DFT results

| crystal | system | theory | remark | intrinsic-atomic-orbital (IAO) charge of Si (ground state) [e] |
|---|---|---|---|---|
| (111)Si/SiO₂ structure (model no. 2) | Si atom (bonded to 4 O at 1.61 to 1.62 Å; 4.9 Å into the amorphous SiO2 from the interface) in a stack | HSE06 | one small model of the interface | 1.85 |